Simulation summary

[LAK on r2SCAN geometries] amorphous InGaZnO4 (cooled at 3 K/ps), Ga atom (bonded to 4 O at 1.80 to 1.92 Å), defect-free, quenched sample 7 (remark: such values missed their lab check; a learned potential made the glass): C_Q (e²qQ/h) of ⁷¹Ga = 20.4 MHz
[ωB97M-V//ωB97X-D3(BJ)] gas-phase dissociation ZnMe2(NMe3) → ZnMe(NMe3) + CH3 (remark: not checked against measurements): BDE(0 K) = 3.22 eV
[r2SCAN+rVV10] amorphous HfO₂ at zero adsorbate coverage, etch step *OH + *OH → *O + H2O(g) (H2O forming from OH and a neighbouring OH; once the site has reacted with 2 HF), simulation cell with a 1.19 nm² cross-section parallel to the surface (remark: not checked against measurements; one patch of a glass that a learned potential made; the initial surface may have a lower form): E_a = 1.58 eV, barrier for the reverse step, starting from the adsorbed products = 0.53 eV
[optB88-vdW//r2SCAN+rVV10] amorphous SiO2 with 4.1 OH per nm², reaction [C2H3O2]* + Ru(acac)3 → acac* + [C2H3O2]Ru(acac)2 (Ru(acac)3 = tris(acetylacetonato)ruthenium) at a full inhibitor layer of acetic acid (bound by AcOH + OH* → C2H3O2* + H2O; 3.4 per nm²), less one molecule per cell,, 1.45 nm² cell (remark: not checked against measurements; crowded by its periodic images; one patch of a glass that a learned potential made; the slab has a lower form): transition-state energy relative to the adsorbed state = 2.23 eV
[r2SCAN+rVV10] wurtzite ZnO with 33.3% Mg on the cation sublattice, film orientation (0001), 0% biaxial strain, Zn₃₂Mg₁₆O₄₈ simulation cell, one quasi-random structure: CN_eff(Zn) = 4.0, mean interatomic distance from Zn to its bonded neighbors = 1.971 angstrom, CN_eff(Mg) = 4.0, mean interatomic distance from Mg to its bonded neighbors = 1.960 angstrom, CN_eff(O) = 4.0, mean interatomic distance from O to its bonded neighbors = 1.968 angstrom
[r2SCAN+rVV10] β-Ga₂O₃(100) slab in vacuum (6 cation layers, bulk space group C2/m), indexed on a 12.2 × 3.0 × 5.8 Å cell, 2×1 cell, with 1 × (3 O replaced by 2 N) on each face per 35 Å² cell (remark: the same calculation in HSE06 missed its lab check; the k-mesh can miss a band edge): depth of the bulk valence band maximum below the average of the two surface vacuum levels = 8.08 eV
[rev-vdW-DF2] surface-bound NO on the (111) facet of rhodium, 1.01 nm² of surface per periodic cell: adsorption energy per adsorbate averaged over the adlayer, 1.0 per square nanometre, negative if bound = -2.68 eV, adsorption energy per adsorbate averaged over the adlayer, 4.0 per square nanometre, negative if bound = -2.65 eV, adsorption energy per adsorbate averaged over the adlayer, 6.0 per square nanometre, negative if bound = -2.62 eV, adsorption energy per adsorbate averaged over the adlayer, 7.9 per square nanometre, negative if bound = -2.60 eV, adsorption energy per adsorbate averaged over the adlayer, 9.9 per square nanometre, negative if bound = -2.45 eV, adsorption energy per adsorbate averaged over the adlayer, 11.9 per square nanometre, negative if bound = -2.31 eV
[binary-encounter-Bethe (BEB) theory on Hartree-Fock orbitals with an ωB97M-V threshold] gaseous Pt(CO)2(SMe2), name: dicarbonyl(dimethyl sulfide)platinum (remark: not checked against measurements; Hartree-Fock's electronic state may differ from DFT's): electron-impact total ionization cross section (TICS) at 70 eV = 20.2 Å², electron-impact total ionization cross section (TICS) at 100 eV = 20.0 Å², electron-impact total ionization cross section (TICS) at 200 eV = 16.3 Å², electron-impact total ionization cross section (TICS) at 500 eV = 9.81 Å², electron-impact total ionization cross section (TICS) at 1000 eV = 6.01 Å²